DFT results

Q: What does GGA-PBEsol give for ScCd2InO5 [P63/mmc]?
A: The ΔHf is -1.83 eV per atom.

Task: estimate the GGA-PBEsol result for monoclinic TiSi2O6 [No. 5].
Answer: volume per atom 14.6 Å3/atom

Q: What does GW (G0W0 from PBE) give for trigonal GaB3N3P [No. 156] (at the lattice parameters of AlB3N3P)?
A: The theoretical Eg is 1.17 eV.

Q: What does PET-OMat-S (machine-learned potential) give for hexagonal CoFe2Mn [No. 187]?
A: The wavenumber of the lowest-lying optical phonon at the Brillouin zone centre (negative if imaginary) is 139.3 cm-1.

Task: estimate the GGA-PBEsol result for Ge3Si3N8 [Pm].
Answer: directional harmonic mean hole mass ⟨1/mh*⟩⁻¹ 1.290 m_0

Q: What does GGA-PBEsol give for willemite-II Si3N4?
A: The theoretical Eg is 3.96 eV.
Experimentally, Si3N4 (amorphous) has a band gap of 5.0 eV (approximate value).

Q: What does PBE+U give for Ni2CrVO6 [P21/m]?
A: The net magnetic moment μ is 0.10 μB/atom.

Q: What does WC give for trigonal Be2CdN2 [No. 164]?
A: The theoretical Eg is 1.28 eV.

Q: What does GGA-PBEsol give for Ge5C3 [P-43m]?
A: The mass per unit volume is 5.741 g cm⁻³, the mean nearest-neighbour distance is 2.086 Å, the lattice parameter along the a axis is 4.869 Å and the C-site bond length averaged over the 4 nearest neighbours is 2.060 Å.

Task: estimate the SCAN result for tetragonal ZrZnCu2Se4 [No. 121] (remark: doubtful).
Answer: directional harmonic mean hole mass ⟨1/mh*⟩⁻¹ 1.878 m_0

Task: estimate the GGA-PBE result for monoclinic Pd4GeSi3 [No. 6].
Answer: ΔHf -0.51 eV per atom

Q: What does PET-MAD-S 1.6 (machine-learned potential) give for trigonal Si5C3Ge2 [No. 156]?
A: The wavenumber of the lowest-lying optical phonon at the Brillouin zone centre (negative if imaginary) is 28.90 cm-1.

Q: What does LDA give for rhombohedral WTaC2 [No. 166] ([1-100] axis strained uniaxially by +1.6%)?
A: The density of electronic states g(E) within roughly 0.2 eV on either side of the Fermi level is 0.380 states/eV per atom and the ⟨vF⟩ is 7.198 10⁵ m/s.

Task: estimate the HSE06@PBE result for monoclinic Sn4Se5S3 [No. 8] ([100] axis strained uniaxially by -0.5%).
Answer: theoretical Eg 1.04 eV

Task: estimate the PET-OMAD-S (machine-learned potential) result for rhombohedral Cu4S2SeTe [No. 160].
Answer: polycrystalline shear modulus in the Voigt-Reuss-Hill approximation 12.03 GPa, Young's modulus (Voigt–Reuss–Hill average) 34.37 GPa, elastic stiffness c11 97.57 GPa, elastic stiffness c12 70.39 GPa, elastic stiffness c13 68.61 GPa and elastic stiffness c33 111.6 GPa

Task: estimate the PBEsol+U result for cubic WSe3 [No. 221].
Answer: density of electronic states g(E) within roughly 0.2 eV on either side of the Fermi level 0.649 states/eV per atom

Task: estimate the PET-MAD-S 1.6 (machine-learned potential) result for tetragonal AlLaO3 [No. 140] ([001] axis strained uniaxially by +3%).
Answer: elastic strain energy 6.855 meV atom⁻¹ and uniaxial tensile stress (negative in compression) 6.623 GPa

Task: estimate the LDA result for monoclinic WZrSi4 [No. 12].
Answer: volume per atom 14.6 Å3/atom

Q: What does optB88-vdW give for Hf2Si [I4/mcm]?
A: The density of electronic states g(E) within roughly 0.2 eV on either side of the Fermi level is 0.423 states/eV per atom.

Task: estimate the r2SCAN+SOC result for orthorhombic SnHfSrBaO6 [No. 47] ([010] axis strained uniaxially by +1.6%).
Answer: elastic strain energy 2.777 meV atom⁻¹ and uniaxial tensile stress (negative in compression) 3.972 GPa

Task: estimate the PBE+D3 result for Sn2GeSi [P-4m2] (-0.5% biaxial strain in the (001) plane).
Answer: elastic strain energy 0.374 meV atom⁻¹ and mean in-plane stress σ∥ (positive = tensile) -0.434 GPa

Task: estimate the GGA-PBEsol result for a sheet of Hf2ZrTi2S10 (+1% uniaxial strain in its plane, at right angles to a shortest lattice vector, other dimensions held).
Answer: mean nearest-neighbour distance 2.453 Å, geometric thickness (center to center of the outermost atoms) 2.875 Å, d_min(S–first shell) 2.432 Å and first-shell S bond distance (max.) 2.546 Å

Q: What does WC give for cubic Ta4GeC3 [No. 215]?
A: The theoretical Eg is 0.00 eV.

Q: What does MACE-MPA-0 (machine-learned potential) give for Mg2CuO3 [Immm]?
A: The ΔHf is -2.04 eV per atom.

Q: What does MS2 give for trigonal TiAlO3 [No. 156]?
A: The theoretical Eg is 0.00 eV.

Task: estimate the HSE06@PBE result for Cd7HgS8 [Cm].
Answer: theoretical smallest direct gap 1.885 eV

Task: estimate the GGA-PBE result for orthorhombic CdPb2As2 [No. 36].
Answer: first-shell Pb bond distance (max.) 3.207 Å

Task: estimate the HSE06@PBE result for GeSi5N8 [Pm] (+1.6% biaxial strain in the (001) plane, other dimensions held).
Answer: theoretical Eg 5.26 eV

Q: What does GLLB-SC give for layered CoLiO2 (under biaxial strain of -0.5% in the (11-20) plane) (remark: doubtful)?
A: The directional harmonic mean hole mass ⟨1/mh*⟩⁻¹ is 4.045 m_0.

Q: What does GGA-PBEsol give for monoclinic Cd3Mg3S4Se2 [No. 8] (sheared by +3.38% between the [010] and [001] axes)?
A: The directional harmonic mean hole mass ⟨1/mh*⟩⁻¹ is 0.484 m_0, the elastic strain energy is 2.689 meV atom⁻¹ and the stress in shear is 1.301 GPa.

Q: What does GGA-PBEsol give for cubic CdTeO4 [No. 216] (1.5 GPa)?
A: The volume per atom is 29.9 Å3/atom.

Task: estimate the r2SCAN+D3(BJ) result for alpha-Bi2SeO5 [No. 39] (under biaxial strain of -3% in the (100) plane).
Answer: effective mass of electrons 0.69 m_0